Computed values

crystal  space group  method  shear modulus [GPa]  Young's modulus [GPa]
Si31P  I-43m  r²SCAN  52  133
RuSi$_{31}$  #217  r²SCAN  66  161
Zn16S15Cl  I-43m  r²SCAN  27  73
HfSi31  I-43m  r²SCAN  53  134
MnCa$_{15}$S$_{16}$  #229  r²SCAN  43  105
ordered Ba$_{0.0625}$Ca$_{0.9375}$S  #229  r²SCAN  41  100
ScAu2In  Fm-3m  r²SCAN  25  71